Calculated properties

| Compound | Space group | lab value | Functional | Result |
|---|---|---|---|---|
| dolomite-type B₂BaO₆Sn | - | - | DFT-r2SCAN | density ρ 4.80 g/cc; energy relative to competing phases -22 meV/atom; cohesive energy per atom 6.08 eV/atom |
| α-Cl₄Th | - | density 4.64 g/cm³ (tetragonal); Cl4Th (I41/amd): cohesive energy 4.75 eV per atom (heats of formation) | DFT-r2SCAN | density ρ 4.54 g/cc; energy relative to competing phases -431 meV/atom; cohesive energy per atom 4.75 eV/atom |
| O₄Rb₄Ti | P-1 | - | DFT-r2SCAN | density ρ 3.91 g/cc; energy relative to competing phases -46 meV/atom; cohesive energy per atom 4.33 eV/atom |
| AlBi₂GeZr₂ | P-4m2 | - | DFT-r2SCAN | density ρ 8.54 g/cc; energy relative to competing phases 160 meV/atom; cohesive energy per atom 4.28 eV/atom; total DOS at the Fermi energy 0.54 per eV per atom |
| ThB2C | R-3m | - | r2SCAN+rVV10 | density ρ 8.94 g/cc; energy relative to competing phases -8 meV/atom; cohesive energy per atom 7.27 eV/atom; total DOS at the Fermi energy 0.17 per eV per atom |
| Cl₅Cs₃ISc | Cc | - | r2SCAN+rVV10 | density ρ 3.52 g/cc; energy relative to competing phases 32 meV/atom; cohesive energy per atom 3.79 eV/atom |
| Al₄CoDySi₂ | P4/mmm | - | DFT-r2SCAN | density ρ 4.84 g/cc; energy relative to competing phases 39 meV/atom; total DOS at the Fermi energy 0.24 per eV per atom |
| PbFCl-type FNdS | - | density 6.06 g/cm³ (tetragonal PbFCl type, X-ray density) | DFT-r2SCAN | density ρ 6.00 g/cc; energy relative to competing phases -55 meV/atom |